DFT results

hafnium germanate (HfGeO<sub>4</sub>) [Cmmm, orthorhombic], neutral Ge-site vacancy (V<sub>Ge</sub>), 24-atom cell by LDA → average outward displacement of the defect's nearest neighbors 0.262 Å, greatest distance moved by any host atom 0.606 Å